[HSE06 on r2SCAN+rVV10 geometries] wurtzite-type GaN doped with zinc on 2.08% of the cation sites and oxygen on 2.08% of the anion sites, zero pressure, single Ga47ZnN47O SQS realization, lowest switching path found with all atoms free to move independently, 48 f.u.: calculated band gap E_g (at the transition state) = 3.0 eV
[LAK on r2SCAN geometries] amorphous gallium-zinc oxide (2:1 Ga:Zn), Zn atom (neighbours O at 1.90, 1.95 and 2.04 Å; H at 1.79 Å; nearest metal Zn at 2.80 Å; 1.79 Å from the defect) at interstitial H (charge 0; as H on metal; nearest metals Zn at 1.7 Å, Zn at 1.8 Å, Zn at 2.1 Å, Ga at 3.3 Å and Ga at 3.5 Å) (remark: a learned potential made the glass; the isotropic part lacks core polarization; this form is never the stable one in HSE06): ⁶⁷Zn Fermi contact coupling constant = -21.9 MHz, principal ⁶⁷Zn hyperfine coupling constant of smallest magnitude = -11.4 MHz, principal value of A(⁶⁷Zn) with the second-largest magnitude = -26.5 MHz, ⁶⁷Zn hyperfine coupling A_zz (largest-magnitude principal value) = -27.7 MHz